Simulation summary

Task: estimate the PBEsol result for the (110) surface of zinc-blende InP (space group F-43m) (6.2 Å film).
Answer: average distance from each atom to its closest neighbor 2.529 Å, z_max − z_min of the slab's atomic positions 4.612 Å and shortest interatomic distance 2.512 Å

Task: estimate the PBE result for the ZrCu₂Cd(110) surface (space group Fm3̄m, No. 225) (4.5 Å slab).
Answer: average distance from each atom to its closest neighbor 2.745 Å, z_max − z_min of the slab's atomic positions 2.891 Å and shortest interatomic distance 2.682 Å

Q: What does PBE give for the In₂AgSn(110) surface (space group P4/mmm, No. 123) (9.4 Å slab)?
A: The average distance from each atom to its closest neighbor is 3.027 Å, the z_max − z_min of the slab's atomic positions is 7.545 Å and the shortest interatomic distance is 2.904 Å.

Q: What does PBE give for the KAg₃Se₂(110) surface (space group C2/m, No. 12) (12.7 Å slab)?
A: The average distance from each atom to its closest neighbor is 2.663 Å, the z_max − z_min of the slab's atomic positions is 12.91 Å and the shortest interatomic distance is 2.490 Å.

Task: estimate the r²SCAN+rVV10 result for an atomically thin sheet of ordered W₀.₅Mo₀.₅Te₂ (space group Cm, No. 8) (2-layer-thick film).
Answer: average distance from each atom to its closest neighbor 2.720 Å, thickness d from the bottommost to the topmost atom 10.74 Å and mean spacing of neighbouring layers 7.150 Å

Task: estimate the PBE result for the Ir₂ZnSi₂(0001) surface (space group P3̄m1, No. 164) (11.0 Å slab).
Answer: average distance from each atom to its closest neighbor 2.433 Å, z_max − z_min of the slab's atomic positions 8.989 Å and shortest interatomic distance 2.398 Å

Q: What does r2SCAN give for the InN(101̄0) surface (6.1 Å slab)?
A: The average distance from each atom to its closest neighbor is 2.072 Å, the z_max − z_min of the slab's atomic positions is 4.122 Å and the shortest interatomic distance is 2.049 Å.

Task: estimate the r2SCAN result for the GaAl₄AsSb₄(010) surface (space group P1, No. 1) (6.5 Å slab).
Answer: average distance from each atom to its closest neighbor 2.576 Å, z_max − z_min of the slab's atomic positions 4.925 Å and shortest interatomic distance 2.425 Å

Task: estimate the PBE+D3(BJ) result for a sheet of TiIrBr6 (space group C2) (1 layer).
Answer: average distance from each atom to its closest neighbor 2.518 Å, thickness d from the bottommost to the topmost atom 2.928 Å and a-axis lattice constant 6.422 Å

Task: estimate the PBEsol result for the fcc La(001) surface (10.3 Å slab).
Answer: average distance from each atom to its closest neighbor 3.530 Å, z_max − z_min of the slab's atomic positions 7.338 Å and shortest interatomic distance 3.507 Å

Task: estimate the PBE result for the In₄P₂AsSb(010) surface (space group Cm, No. 8) (10.9 Å slab).
Answer: average distance from each atom to its closest neighbor 2.614 Å, z_max − z_min of the slab's atomic positions 9.753 Å and shortest interatomic distance 2.530 Å

Q: What does PBEsol give for the (11-20) surface of AgCrS2 (space group R3m) (5.2 Å film)?
A: The average distance from each atom to its closest neighbor is 2.315 Å, the z_max − z_min of the slab's atomic positions is 3.733 Å and the shortest interatomic distance is 2.273 Å.

Q: What does PBE give for the RuCuAl₄(100) surface (space group I422, No. 97) (12.0 Å slab)?
A: The average distance from each atom to its closest neighbor is 2.517 Å, the z_max − z_min of the slab's atomic positions is 10.29 Å and the shortest interatomic distance is 2.458 Å.

Q: What does r2SCAN give for the scheelite-type NaO₄I(001) surface (space group I4₁/a, No. 88) (14.7 Å slab)?
A: The average distance from each atom to its closest neighbor is 1.891 Å, the z_max − z_min of the slab's atomic positions is 13.84 Å and the shortest interatomic distance is 1.770 Å.

Q: What does PBE+D3(BJ) give for an atomically thin sheet of Nb₄FeSe₈ (space group C2/m, No. 12) (2-layer-thick film) (remark: doubtful)?
A: The average distance from each atom to its closest neighbor is 2.497 Å, the thickness d from the bottommost to the topmost atom is 21.53 Å and the mean spacing of neighbouring layers is 12.14 Å.

Q: What does PBE give for a slab cut parallel to the (101̄0) plane of NbN (~8 Å thick, outermost Nb replaced by Mo)?
A: The average distance from each atom to its closest neighbor is 2.147 Å, the thickness d from the bottommost to the topmost atom is 6.306 Å and the minimum distance d_min from a substitution site to any atom in the rest of the slab is 2.111 Å.

Task: estimate the PBEsol result for a slab cut parallel to the (110) plane of TiZn (~9 Å thick, outermost Zn replaced by Ni).
Answer: average distance from each atom to its closest neighbor 2.513 Å, thickness d from the bottommost to the topmost atom 6.564 Å and minimum distance d_min from a substitution site to any atom in the rest of the slab 2.373 Å

Q: What does PBEsol give for the TiP-type HfAs(112̄0) surface (7.5 Å slab)?
A: The average distance from each atom to its closest neighbor is 2.597 Å, the z_max − z_min of the slab's atomic positions is 6.271 Å and the shortest interatomic distance is 2.544 Å.

Q: What does PBEsol give for a (111) film of MnNi3 (about 8 Å thick, with Pd for the outermost Ni)?
A: The average distance from each atom to its closest neighbor is 2.468 Å, the thickness d from the bottommost to the topmost atom is 6.495 Å and the minimum distance d_min from a substitution site to any atom in the rest of the slab is 2.488 Å.

Q: What does PBE give for the PbSn₄Te₅(110) surface (space group I4/mmm, No. 139) (6.4 Å slab)?
A: The average distance from each atom to its closest neighbor is 2.970 Å, the z_max − z_min of the slab's atomic positions is 3.355 Å and the shortest interatomic distance is 2.950 Å.

Q: What does PBE+D3(BJ) give for an atomically thin sheet of ε-InSe (layer count 1)?
A: The average distance from each atom to its closest neighbor is 2.656 Å, the thickness d from the bottommost to the topmost atom is 5.384 Å and the a-axis lattice constant is 4.013 Å.

Q: What does PBE give for the (11-20) surface of FePd (space group P-6m2) (8.2 Å film)?
A: The average distance from each atom to its closest neighbor is 2.537 Å, the z_max − z_min of the slab's atomic positions is 6.947 Å and the shortest interatomic distance is 2.461 Å.

Q: What does PBEsol give for the RuCo₆(001) surface (space group C2/m, No. 12) (16.4 Å slab)?
A: The average distance from each atom to its closest neighbor is 2.417 Å, the z_max − z_min of the slab's atomic positions is 15.46 Å and the shortest interatomic distance is 2.374 Å.

Q: What does PBE give for the (001) surface of orthorhombic BaF2 (space group Pnma) (16.0 Å film)?
A: The average distance from each atom to its closest neighbor is 2.610 Å, the z_max − z_min of the slab's atomic positions is 14.41 Å and the shortest interatomic distance is 2.556 Å.

Q: What does PBEsol give for the (11-20) surface of MnSiSb2 (space group P3m1) (8.1 Å film)?
A: The average distance from each atom to its closest neighbor is 2.540 Å, the z_max − z_min of the slab's atomic positions is 6.201 Å and the shortest interatomic distance is 2.402 Å.

Q: What does PBEsol give for a slab cut parallel to the (001) plane of Pd (~10 Å thick, outermost Pd replaced by Co)?
A: The average distance from each atom to its closest neighbor is 2.556 Å, the thickness d from the bottommost to the topmost atom is 7.197 Å and the minimum distance d_min from a substitution site to any atom in the rest of the slab is 2.510 Å.

Q: What does r²SCAN+D3(BJ) give for an atomically thin sheet of ordered MgI₁.₂₅Br₀.₇₅ (space group Cm, No. 8) (layer count 1)?
A: The average distance from each atom to its closest neighbor is 2.781 Å, the thickness d from the bottommost to the topmost atom is 3.462 Å, the a-axis lattice constant is 8.080 Å and the unit-cell parameter b is 13.93 Å.

Task: estimate the PBEsol result for an atomically thin sheet of InSb₃Se₄TeS.
Answer: average distance from each atom to its closest neighbor 2.772 Å, thickness d from the bottommost to the topmost atom 7.013 Å, a-axis lattice constant 4.011 Å, unit-cell parameter b 6.888 Å, mean bond length at the Te site for 6-fold coordination 3.040 Å and mean bond length at the S site for 6-fold coordination 2.935 Å

Task: estimate the PBEsol result for the ordered Sn₀.₅Si₀.₅O₂(010) surface (space group P2₁/c, No. 14) (9.1 Å slab).
Answer: average distance from each atom to its closest neighbor 1.787 Å, z_max − z_min of the slab's atomic positions 8.746 Å and shortest interatomic distance 1.679 Å

Task: estimate the LDA result for the (100) surface of HfO2 (space group P42/nmc) (8.8 Å film).
Answer: average distance from each atom to its closest neighbor 2.036 Å, z_max − z_min of the slab's atomic positions 7.190 Å and shortest interatomic distance 1.990 Å

Task: estimate the PBE result for the (010) surface plane of lautite (CuAsS) (space group Pnma, No. 62) (3.8 Å slab).
Answer: average distance from each atom to its closest neighbor 2.227 Å, z_max − z_min of the slab's atomic positions 2.138 Å and shortest interatomic distance 2.205 Å

Q: What does PBEsol give for the Al₅InP₃As₃(010) surface (space group Cm, No. 8) (17.9 Å slab)?
A: The average distance from each atom to its closest neighbor is 2.399 Å, the z_max − z_min of the slab's atomic positions is 16.94 Å and the shortest interatomic distance is 2.338 Å.